We ran a collision-limit estimate on CCSD(T)//PBE0-D3(BJ) on the gas-phase reaction PtCl2(tmeda) → PtCl2 + tmeda (tmeda: tetramethylethylenediamine) (remark: not checked against measurements; spin-orbit coupling is treated only roughly; the program warned about an electronic state) and found that its log10 k$_{∞}$ (s⁻¹), upper bound, 200 °C is -17.4, its log10 k$_{∞}$ (s⁻¹), upper bound, 300 °C is -11.0 and its log10 k$_{∞}$ (s⁻¹), upper bound, 400 °C is -6.5.
We ran B2GP-PLYP-D3(BJ)//ωB97X-D3(BJ) on gaseous C2F5Cl (name: chloropentafluoroethane) (remark: not checked against measurements) and found that its EA_ad (anion greatly elongated) is 0.66 eV and its vertical detachment energy of the anion (strongly elongated geometry) is 3.16 eV.
We ran r²SCAN on an O vacancy near the interface of the (001) face of monoclinic HfO$_{2}$ on amorphous SiO$_{2}$ (depth 0.8 Å into m-HfO$_{2}$ measured from interface 2, 2 Hf neighbours) (remark: one site in one model; a lower electronic state wasn't relaxed; the same calculation in HSE06 missed its lab check) and found that its effective correlation energy U for defect charge q = -1 is 0.49 eV.
We ran r²SCAN on HSE06 geometries on N on O's site in Si2N2O (Cmc21) (charge +1, spin 1, about Cs symmetry, nucleus: N with 3 Si at 1.69 to 1.74 Å, 2.73 Å from the atom with the most spin, mean of 2 alike) (remark: HSE06, which gave the structure, may spread the hole too far) and found that its ¹⁴N NQCC is -1.48 MHz and its Voronoi atomic spin population ρ is 0.100 electrons.